With DFT-PBEsol, we obtain for the band of the antisymmetric N-C stretch of CH3 bonded to N (mixed with the rock of CH3 bonded to N; one mode per cell) at the reacting site before the step O-H* + (O)2Hf(C5H5)(NMe2)* → (O)3Hf(C5H5)* + HNMe2 (earlier: HfCp(NMe2)3 binds at O-H and loses NMe2 as HNMe2, then the grafted group loses NMe2 as HNMe2 to another O-H) on amorphous SiO2 slab bearing 4.1 OH per square nanometer of surface (in-plane cell area of 1.5 nm²) (remark: one small patch, and a learned potential made the glass) a bond length averaged over the stretching bonds of 1.449 Å.